First-principles data

Compound	Symmetry	Method	Magnetic moment [μB/atom]
Hg8Cd7IrTe8Se8	P1	r2SCAN+rVV10	0.00
BiSc6Se4	Cmcm	r2SCAN+rVV10	0.00